Relaxed structures from a DFT study of the etch step HF(g) → F (on 1 Ga) + H (on 1 P) (HF splitting its H-F bond, starting over Ga and P) on bare GaP(110)

They can include metastable forms and reference structures, such as a clean host or a free molecule. Learned potentials proposed many of the starting structures, and made any amorphous part.

A slab (FGa30HP30), relaxed in r2SCAN+rVV10 with the first 24 atoms held:
62
Lattice="11.5331 0 0 0 10.8735 0 0 0 22.5" pbc="T T F"
P 1.923 1.507 6
P 5.767 1.509 6
P 9.61 1.507 6
P 1.922 6.945 6.001
P 5.767 6.945 6
P 9.611 6.945 6.001
Ga 0 0.376 6.609
Ga 3.845 0.375 6.609
Ga 7.688 0.375 6.609
Ga 0 5.812 6.609
Ga 3.845 5.813 6.609
Ga 7.689 5.813 6.609
Ga 1.923 2.694 8.055
Ga 5.767 2.695 8.055
Ga 9.611 2.694 8.055
P 0 4.058 8.123
P 3.844 4.06 8.124
P 7.689 4.06 8.124
Ga 1.922 8.131 8.055
Ga 5.767 8.131 8.055
Ga 9.611 8.131 8.055
P 0 9.496 8.125
P 3.844 9.496 8.125
P 7.689 9.496 8.125
Ga 3.839 0.016 10.037
Ga 7.687 0.009 10.046
Ga 11.529 0.007 10.049
P 5.766 1.39 10.048
Ga 3.838 5.428 10.05
Ga 7.7 5.434 10.049
P 1.922 6.812 10.045
P 5.77 6.797 10.027
P 9.619 6.813 10.049
P 1.917 1.387 10.051
P 9.606 1.392 10.053
Ga 0.007 5.425 10.054
P 3.841 9.503 11.928
P 0.013 4.044 11.983
P 3.841 4.043 11.973
P 7.679 4.081 11.989
Ga 1.924 8.136 12.024
Ga 5.753 8.147 11.965
Ga 9.61 8.14 12.028
P 0.001 9.498 11.97
P 7.687 9.5 11.969
Ga 1.934 2.651 12.08
Ga 5.771 2.685 12.055
Ga 9.609 2.705 12.051
Ga 0.028 0.364 13.508
Ga 7.704 0.384 13.494
Ga 3.784 5.798 13.471
Ga 7.697 5.842 13.505
Ga 11.516 5.807 13.485
Ga 3.905 0.227 13.62
P 5.713 6.954 14.031
P 1.968 1.447 14.124
P 5.787 1.509 14.093
P 9.632 1.504 14.095
P 1.896 6.956 14.093
P 9.611 6.972 14.104
H 4.841 8.732 14.901
F 4.333 9.523 15.167
